Calculated properties

Task: estimate the evGW0@r2SCAN result for Hg2 In3 Na3 Te8 in P-4, tetragonal (1.5 GPa).
Answer: theoretical lowest direct band-gap energy E_dir 1.597 eV

Q: What does r²SCAN give for Au2 Ba1 O4 in I4_1/a, tetragonal ([001] axis strained by +2.4%, remaining dimensions unchanged)?
A: The theoretical lowest direct band-gap energy E_dir is 1.724 eV.

Task: estimate the GGA-PBEsol result for Al4GaN5 in R-3m.
Answer: theoretical lowest direct band-gap energy E_dir 4.069 eV

Q: What does evGW0@r2SCAN give for anti-Ruddlesden–Popper Ca4As2O in I4/mmm, tetragonal?
A: The theoretical lowest direct band-gap energy E_dir is 2.855 eV.